Simulation summary

cubic Ru1 Ti1 (space group Pm-3m, #221), substitutional Os impurity at the Ru site (Os_{Ru}), chemical potentials bounded by the elemental phases or spontaneous vacancy formation, competing compounds not considered; RPBE on r2SCAN geometries (remark: not checked against measurements); dissolution energy of Os from bulk Os (Ru-rich) 0.10 eV; dissolution energy of Os from bulk Os (Ti-rich) -1.38 eV
NH2/H-terminated AlN(10-10) (one NH2 on each surface Al, one H on each surface N), gain peak (mostly the antisymmetric N-H stretch of NH2 bonded to Hf) in the infrared difference spectrum (after less before, reacting groups only, field normal to the surface, 20 cm-1 line width) of the step N-H* + N-Hf(NH2)3* → (N)2Hf(NH2)2* + NH3 (earlier: HfCl4 binds at N-H and loses Cl as HCl, then NH3 replaces the grafted group's Cl with NH2, releasing HCl (three times)), lateral cell size 0.9 nm²; r2SCAN+rVV10 (remark: not checked against measurements; the product may have lower forms); gain in integrated IR intensity per cell, taken as that of one line of matching height 4.7 km/mol